First-principles data

Formula & Space group & Functional & Result \\
\hline
K2Li14Pb3O14 & Immm & r2SCAN meta-GGA & electrons per atom (filled shells, K 3p) 6.0; band centre from the valence band top (filled shells, K 3p) -12.75 eV; electrons per atom (filled shells, Pb 6s) 0.9; band centre from the valence band top (filled shells, Pb 6s) -6.38 eV; electrons per atom (filled shells, Pb 6p) 1.0; band centre from the valence band top (filled shells, Pb 6p) -2.80 eV \\
C9H14N4O4 & P2_1 & r²SCAN+rVV10 & electrons per atom (filled shells, C 2p) 2.6; band centre from the valence band top (filled shells, C 2p) -5.17 eV; electrons per atom (filled shells, H 1s) 0.6; band centre from the valence band top (filled shells, H 1s) -5.34 eV; electrons per atom (filled shells, O 2p) 4.7; band centre from the valence band top (filled shells, O 2p) -3.12 eV \\